| Crystal | Space group | expt. | Functional | Result |
|---|---|---|---|---|
| YRu3P4 | Cmcm | - | r2SCAN+rVV10 | formation enthalpy -0.62 eV per atom |
| Mg1 O5 Ta2 | Cmc2<sub>1</sub> | - | r2SCAN meta-GGA | mean atomic volume 11.2 A^3/atom |
| Na4CdOF4 | P4/nmm | - | HSE06 hybrid DFT | computed smallest valence-to-conduction band separation at the same k-point 3.70 eV; computed band gap with SOC 1.90 eV |
| Cr1 Sn4 Ti2 | P-1 | - | r2SCAN meta-GGA | mean atomic volume 21.4 A^3/atom |
| B4 Hf1 Mn1 | Cmmm | - | r2SCAN meta-GGA | mean atomic volume 8.8 A^3/atom |
| Y2GeS | R-3m | - | r2SCAN+rVV10 | mass density 5.02 g cm⁻³; formation energy ΔE<sub>cp</sub> relative to the most competing phases 37 meV atom⁻¹; cohesive energy per atom 5.67 eV per atom; DOS(E<sub>F</sub>) 0.18 per eV per atom |
| ordered W<sub>0.5</sub>Mo<sub>0.5</sub>Mn | Fm-3m | - | r2SCAN meta-GGA | bulk modulus K 179 GPa |
| MgW2MoN6 | R3m | - | DFT (PBEsol) | formation enthalpy -0.72 eV per atom |
| Mo3CrC3 | Pmmn | - | r2SCAN meta-GGA | mean atomic volume 10.7 A^3/atom |
| Ge1 S2 | Fd-3m | Ge1 S2 (amorphous, glass): optical gap 3.2 eV (approximate) | DD-r2SCANH with spin-orbit coupling | computed band gap 1.18 eV |
| Cr1 La1 O6 Y1 | Cc | - | r2SCAN meta-GGA | mass density 5.25 g cm⁻³; formation energy ΔE<sub>cp</sub> relative to the most competing phases 2 meV atom⁻¹; cohesive energy per atom 6.20 eV per atom |
| Nb1 Se2 Ti3 | P4mm | - | r2SCAN meta-GGA | bulk modulus K 48 GPa |